Simulation summary

According to r2SCAN+U, F6 Ni1 Ru1 (space group R-3, No. 148) has a calculated Eg^dir of 0.67 eV.
According to HSE06 hybrid DFT, Cr1 F3 Na1 (space group Cc, No. 9) has a calculated Eg^dir of 3.49 eV.
According to r2SCAN+U, CdI2-type cobalt diiodide has an atomic volume of 33.4 Å3/atom.
According to r2SCAN+rVV10, thorium disilicide (space group I4_1/amd, No. 141) has a formation energy per atom of -0.63 eV atom⁻¹. As measured, ThSi2 (I41/amd) has a formation enthalpy of -42 kcal/mol, or -0.607 eV/atom (Cc (tetragonal, α), 298 K).